We ran rSCAN on TlCdCrF6 (P312) and found that its magnetic moment is 0.33 μB per atom.